1. WMo4Al (space group #2): r²SCAN average volume per atom 16 A^3/atom
2. Y5P4S, (100) film, about 9 Å thick ({310} on the underlying cubic axes), with In for the outermost Y: HSE03 (remark: doubtful) electron work function 4.4 eV
3. strontium aluminum niobate (space group #87), neutral Al vacancy, 40-atom host supercell, chemical potentials taken from the elemental phases: r²SCAN (remark: doubtful: it includes the strain energy of another functional's geometry) E_f 13.7 eV
4. La2PdZn (space group #11), neutral Pd vacancy, periodic cell with 32 atoms: HISS density of electronic states g(E) within roughly 0.4 eV on either side of the Fermi level 0.768 states/eV per atom
5. Ta2WSe2Te4 (space group #156), neutral Ta on the Te site (site 3 of 4), 36-atom host supercell, chemical potentials taken from the elemental phases: HSE06 (remark: doubtful: it includes the strain energy of another functional's geometry) E_f 2.5 eV
6. Ti2Nb2Ge7Si (space group C2): r²SCAN density of electronic states g(E) within roughly 0.4 eV on either side of the Fermi level 0.334 states/eV per atom
7. Nb2RuTe4 (space group #12): r²SCAN closest atom–atom distance 2.652 Å
8. Sc6IrTe2 (space group #157), Cl atom occupying a Te lattice site, on 1 of 12 sublattice sites: r2SCAN+SOC (remark: doubtful: it includes the strain energy of another functional's geometry) substitutional energy 0.6 eV
9. Ba4Ga2O (space group #11), neutral Ga vacancy (7-fold site), periodic cell with 28 atoms: PBEsol density of electronic states g(E) within roughly 0.4 eV on either side of the Fermi level 0.822 states/eV per atom
10. Cs2TeI4 (space group I4/mmm), (101) surface, 6.4 Å film: HISS calculated E_g^dir 3.067 eV
11. NiFe2Se4 (space group #12): N12 calculated E_gap 0.0 eV
12. scheelite zirconium germanate, Ni atom occupying a Zr lattice site, on 1 of 4 sublattice sites: PBEsol substitutional energy 11.3 eV